compound; symmetry; system; method; density of states within about 0.4 eV of the Fermi level [states/eV per atom]
ordered Mg0.2Zn0.8; C2/m; V_Zn^{0} defect, 30-atom supercell; DFT-PBEsol; 0.324
Pd6AuCu2Sn3; Pmmm; neutral Cu-on-Sn antisite (next to 2 Au, 2 Cu and 8 Pd), 24-atom cell; mBEEF; 0.331
Sc2AsTe; P63/mmc; -; DFT-r2SCAN; 0.464
Mn; Cmcm; -; HSE12s; 0.691